compound & symmetry & functional & bulk modulus [GPa] \\
\hline
Ba$_2$Cd$_2$Se$_3$SO$_{16}$ & P1, triclinic & MACE-MPA-0 (machine-learned potential) & 40 \\
Cs$_2$AlH$_3$F$_2$ & Amm2, orthorhombic & GGA-PBEsol & 22 \\
La$_2$Au$_4$Ag$_3$ & Fmmm, orthorhombic & MACE-MPA-0 (machine-learned potential) & 74 \\
Pd$_5$Ni$_2$ & I4/mmm, tetragonal & MEAM (force field) & 191 \\
RuBiSb & P21/c & GGA-PBEsol & 118 \\
CaInGe & P6$_3$/mmc, hexagonal & GGA-PBEsol & 46 \\
Pd$_8$In & I4/mmm, tetragonal & PET-OMAD-S (machine-learned potential) & 182 \\
MgWRh$_2$ & P4/mmm, tetragonal & DFT-LDA & 195 \\